Calculated properties

Formula	Space group	Case	Theory	Remark	Result
ordered CdTe0.5Se0.25S0.25	I-42m	holes	r2SCAN + spin-orbit coupling	The undoped crystal's own electrons and holes change the coefficient by 10 μV/K or more up to 10¹⁸ per cm³ at 900 K, and the second set's often at heavier doping and lower temperature too. Those values hang on the gap, and on giving electrons and holes the same relaxation time. r2SCAN usually makes a gap too narrow. HSE06 gives these bands a gap of 1.16 eV	thermoelectric power at 300 K and a carrier density of 1e+18 cm⁻³ 399 uV/K; thermoelectric power at 300 K and a carrier density of 1e+19 cm⁻³ 223 uV/K; thermoelectric power at 300 K and a carrier density of 1e+20 cm⁻³ 115 uV/K; thermoelectric power at 300 K and a carrier density of 1e+21 cm⁻³ 43 uV/K
La2O2Te (lanthanum oxytelluride)	P6_3/mmc	-	DFT-r2SCAN	-	rms displacement of La along c at 298 K 0.070 Å; u_rms,⊥c(La, 298 K) 0.075 Å; rms displacement of O along c at 298 K 0.084 Å; u_rms,⊥c(O, 298 K) 0.095 Å; rms displacement of Te along c at 298 K 0.076 Å; u_rms,⊥c(Te, 298 K) 0.086 Å
Ti2CaO5	C2	electrons	r2SCAN + spin-orbit coupling	-	thermoelectric power at 600 K and a carrier density of 1e+18 cm⁻³ -631 uV/K; thermoelectric power at 600 K and a carrier density of 1e+19 cm⁻³ -433 uV/K; thermoelectric power at 600 K and a carrier density of 1e+20 cm⁻³ -241 uV/K; thermoelectric power at 600 K and a carrier density of 1e+21 cm⁻³ -88 uV/K
InCu2Ho2	P4/mbm	-	DFT-r2SCAN	-	orientation-averaged linear expansion coefficient α(300 K) 13.4 ×10⁻⁶ K⁻¹; average linear CTE (300–1000 K) 13.9 ×10⁻⁶ K⁻¹; full-QHA average linear expansion coefficient α at 300 K 14.4 ×10⁻⁶ K⁻¹; electronic thermal expansion coefficient αel 0.2 ×10⁻⁶ K⁻¹; mean Gruneisen coefficient γ(300 K) 1.60; thermal pressure coefficient γV at 300 K 3.2 MPa/K
CdBe4Te5	I-4m2	-	r2SCAN and r2SCAN+rVV10	-	static dielectric constant κ 9
Ba2La2ZnW2O12	R-3	-	DFT-r2SCAN	-	ω_max 842 cm-1; highest zone-center longitudinal optical phonon frequency 842 cm-1; first moment of the normalized phonon density of states 311 cm-1; ΘD from the first moment of the phonon DOS 596 K; largest gap in the vibrational density of states (VDOS) 49 cm-1; zero-point energy correction 57.8 meV atom⁻¹
D023 hafnium trialuminide	-	-	PBEsol + spin-orbit coupling	-	maximum phonon energy 46 meV
Cu2CdSnTe2Se2	Fmm2	electrons	r2SCAN + spin-orbit coupling	The undoped crystal's own electrons and holes change the coefficient by 10 μV/K or more up to 10¹⁹ per cm³ at 300 K, up to 10¹⁹ at 600 K and up to 10²⁰ at 900 K, and the second set's often at heavier doping and lower temperature too. Those values hang on the overlap, and on giving electrons and holes the same relaxation time. r2SCAN can close a real gap. HSE06 gives these bands a gap of 0.39 eV	thermoelectric power at 900 K and a carrier density of 1e+18 cm⁻³ -34 uV/K; thermoelectric power at 900 K and a carrier density of 1e+19 cm⁻³ -47 uV/K; thermoelectric power at 900 K and a carrier density of 1e+20 cm⁻³ -99 uV/K
ordered In0.5Al0.5N	Pna2_1	T = 600 K	DFT-r2SCAN	-	phonon frequency below which 50% of the heat is carried 67 cm-1; phonon frequency below which 90% of the heat is carried 131 cm-1
AgHg2AlSe4	I-42m	electrons	r2SCAN + spin-orbit coupling	The undoped crystal's own electrons and holes change the coefficient by 10 μV/K or more up to 10¹⁸ per cm³ at 600 K and up to 10¹⁸ at 900 K, and the second set's often at heavier doping and lower temperature too. Those values hang on the gap, and on giving electrons and holes the same relaxation time. r2SCAN usually makes a gap too narrow. HSE06 gives these bands a gap of 0.93 eV	thermoelectric power at 300 K and a carrier density of 1e+18 cm⁻³ -161 uV/K; thermoelectric power at 300 K and a carrier density of 1e+19 cm⁻³ -54 uV/K
YInSe2	R3m	-	r2SCAN+rVV10	-	isochoric specific heat capacity (298 K) 0.268 J/g·K
ZrMgLa2O6	P2_1/c	-	DFT-r2SCAN	-	mean LO phonon frequency ωLO 66 meV
W2Ta2O11	R-3m	-	r2SCAN+rVV10 and r2SCAN	-	frequency of the strongest IR mode 631 cm-1; maximum IR mode intensity 8908 km/mol; total intensity of the IR-active modes 25210 km/mol; ωLO,max 1079 cm-1
Na3SbO3	I-43m	-	DFT-r2SCAN	-	longitudinal piezoelectric e constant maximised over direction 0.05 C/m²; largest longitudinal piezoelectric modulus d 0.7 pC/N; maximum shear piezoelectric coefficient d 1.2 pC/N; absolute value of the hydrostatic piezoelectric modulus dh 0.0 pC/N; maximum longitudinal piezoelectric voltage coefficient g33* 12.3 mV m/N; maximum piezoelectric coupling k² for the thickness mode 0.0 %
Cs2CuBr4	Pnma	-	r2SCAN+rVV10	-	isochoric specific heat capacity (298 K) 0.263 J/g·K
IrY2O6	P4_2/mnm	-	r2SCAN and HSE06	-	static dielectric constant κ 22